Computed values

Ga1 In4 Sc6 Sn1 (space group I4/mmm, no. 139) was studied in PET-MAD-S 1.6 (machine-learned potential), where its ΔH<sub>f</sub> equals -0.57 eV atom⁻¹.
As3 Cu1 O8 (space group C2/m, no. 12) was studied in PBEsol, where its ΔH<sub>f</sub> equals -1.02 eV atom⁻¹.
Within LDA, Al1 Cu2 Ga1 S1 Te3 (space group P1, no. 1) (remark: doubtful: it includes the strain energy of another functional's geometry) is found to have a ΔH<sub>f</sub> of -0.36 eV atom⁻¹.
Within PET-OMat-S (machine-learned potential), Mg6 S1 Te5 (space group P31m, no. 157) is found to have a ΔH<sub>f</sub> of -0.96 eV atom⁻¹.
H4 K4 S3 Te1 (space group P1, no. 1) was studied in rev-vdW-DF2 (remark: doubtful: it includes the strain energy of another functional's geometry), where its ΔH<sub>f</sub> equals -0.65 eV atom⁻¹.
Within r2SCAN+D3(BJ), Na1 Rb1 Se1 Te1 (space group P3m1, no. 156) (remark: doubtful: it includes the strain energy of another functional's geometry) is found to have a ΔH<sub>f</sub> of -0.87 eV atom⁻¹.
MgCdSi2As4 (space group I-4) was studied in mBEEF, where its ΔH<sub>f</sub> equals -0.31 eV atom⁻¹.
C2 N1 Nb1 Zr2 (space group P-3m1, no. 164) was studied in OFR2, where its ΔH<sub>f</sub> equals -1.29 eV atom⁻¹.
ScGaAlN3 (space group I4mm) was studied in vdW-DF-C09, where its ΔH<sub>f</sub> equals -1.45 eV atom⁻¹.
Within optB86b-vdW, Au1 La1 Zn3 (space group I4mm, no. 107) (remark: doubtful: it includes the strain energy of another functional's geometry) is found to have a ΔH<sub>f</sub> of -0.46 eV atom⁻¹.
Li1 Pd1 Rh1 Zn1 (space group F-43m, no. 216) was studied in RPA@r2SCAN, where its ΔH<sub>f</sub> equals -0.38 eV atom⁻¹.
Within MACE-MPA-0+D3(BJ) (machine-learned potential), Be1 Cd1 Ge1 S4 (space group I-4, no. 82) is found to have a ΔH<sub>f</sub> of -0.69 eV atom⁻¹.